Simulation summary

Task: estimate the DFT-PBEsol result for CoRuNiAl (space group P4/mmm, no. 123) (2/2 superlattice).
Answer: computed Eg 0.0 eV

Q: What does DFT-HSE06 give for ordered CdSe0.5S0.5 (space group P3m1, no. 156) (3/3 superlattice)?
A: The computed Eg is 1.6 eV.

Task: estimate the SOGGA result for silver indium telluride (AgInTe2) (space group Pmn21, no. 31).
Answer: computed Eg 0.0 eV
Experiment gives AgInTe2 (I-42d) a band gap of 0.99 eV (300 K, indirect, absorption).

Task: estimate the DFT-PBEsol result for L12 Pt3Ga (space group Pm-3m).
Answer: computed Eg 0.0 eV

Q: What does LDA (VWN) give for CoSi (space group Pnma)?
A: The computed Eg is 0.0 eV.

Task: estimate the HSE06@PBE result for calcium bromide chloride (CaBrCl) (space group P-421m, no. 113) (2/2 superlattice).
Answer: computed Eg 6.3 eV

Q: What does WC give for UCo4Sn (space group F-43m, no. 216)?
A: The computed Eg is 0.0 eV.

Q: What does DFT-HSE06 give for Rh2PtTi2Al2 (space group P21/m, no. 11) (2/2 superlattice)?
A: The computed Eg is 0.3 eV.

Q: What does r2SCAN+SOC give for Sc4Ru2LiCu (space group P4/mmm, no. 123) (1/1 superlattice)?
A: The computed Eg is 0.0 eV.

Task: estimate the M08-HX result for In2As2TeSSe4 (space group P3m1) (2 + 2 superlattice).
Answer: computed Eg 2.5 eV

Task: estimate the DFT-HSE06 result for TaMoCr2C2 (space group Pm, no. 6).
Answer: computed Eg 0.0 eV

Task: estimate the DFT-r2SCAN result for aluminum monoselenide (AlSe) (space group I4/mmm, no. 139).
Answer: computed Eg 0.5 eV